First-principles data

Compound, Symmetry, System, Theory, Remark, Enthalpy of formation [eV atom⁻¹], experiment
Pb2SiO4, Pnma, -, PBEsol, -, -1.9, "Pb2SiO4 (phase not stated): formation enthalpy = -327.39 kcal/mol (298 K, crystalline)"
Be₂GeSiBi₄, "I-4, No. 82", -, r²SCAN, -, 0.3, -
C6H6Te6, P21/c, -, r2SCAN+D3(BJ), -, 0.3, -
VLaS₄, "I4₁/a, No. 88", -, r²SCAN, -, -1.5, -
CuPdCo₄, "Cm, No. 8", -, r²SCAN, doubtful: it includes the strain energy of another functional's geometry, 0.1, -
C₁₀CdMn₂O₁₀, "P-1, No. 2", -, vdW-DF-C09, -, -0.7, -
HgPbSe₂, "P3m1, No. 156", -, WC, doubtful: it includes the strain energy of another functional's geometry, -0.3, -
Ga₂CdTe₄, "P-42m, No. 111", -, MS2, doubtful: it includes the strain energy of another functional's geometry, -0.3, -
MoK₂Br₅I, "I4mm, No. 107", -, mBEEF, doubtful: it includes the strain energy of another functional's geometry, -1.3, -
Li₂CsBr₃, "P-4m2, No. 115", -, PBEsol, -, -1.7, -
CaLiSb2, I4/mmm, -, PET-OMAD-S (machine-learned potential), doubtful: it relaxed to a cell whose proportions differ from the given one's by over 8%, -0.6, -
Pd₈TaZr, "Cmmm, No. 65", -, RPA@r2SCAN, -, -0.2, -
NbCu, "Pm-3m, No. 221", -, MACE-MPA-0 (machine-learned potential), -, 0.2, -
NbBi₂LiO₆, "R3, No. 146", -, MACE-MPA-0 (machine-learned potential), -, -2.0, -
GaInCu₂S₄, "I-42m, No. 121", -, PET-OMAD-S (machine-learned potential), -, -0.6, -
ThCr2Ge2, I4/mmm, -, optB86b-vdW, doubtful: it includes the strain energy of another functional's geometry, -0.3, -
ZnHgCd₂S₄, "Pm, No. 6", -, MACE-MPA-0 (machine-learned potential), -, -0.5, -
Au₂La₃, "I4/mmm, No. 139", -, HSE06, doubtful: it relaxed to a cell whose proportions differ from the given one's by over 8%, -0.6, -
Hf₄BO₃, "Pm-3m, No. 221", -, RPA@r2SCAN, -, -1.9, -
NbWSe4, Cm, -, LDA, doubtful: it includes the strain energy of another functional's geometry, -0.7, -
C₇F₅N, "Pc, No. 7", -, LDA, doubtful: it includes the strain energy of another functional's geometry, -0.5, -
SrAs, C2/m, -, HSE06, doubtful: it includes the strain energy of another functional's geometry, -1.0, -
CoPd5Si3, I-4m2, -, r2SCAN+rVV10, -, -0.5, -
Al₆Cu₃Ni₂Co, "Pm, No. 6", -, HSE06, -, -0.5, -
AlInPSb, "P222₁, No. 17", -, r²SCAN, -, -0.3, -
Co₂La₂Si, "R-3m, No. 166", -, RPA@r2SCAN, -, -0.2, -
NaHSe, "P4/nmm, No. 129", -, r2SCAN+D4, -, -0.7, "NaHSe (phase not stated): formation enthalpy = -27.8 kcal/mol, or -0.402 eV/atom (298 K)"
Co₇Zr, "P-6m2, No. 187", -, MACE-MPA-0 (machine-learned potential), -, 0.0, -
ZnSbSe2I, C2/m, -, r²SCAN, -, -0.5, -
ZnIn3AsTe4, P1, P1 order with 44% unlike pairs, PET-OMat-S (machine-learned potential), -, -0.4, -
PdNbTaSe₆, "Cm, No. 8", -, r2SCAN+rVV10, -, -0.8, -
AlGa₆La, "P4/mmm, No. 123", -, PBEsol, -, -0.3, -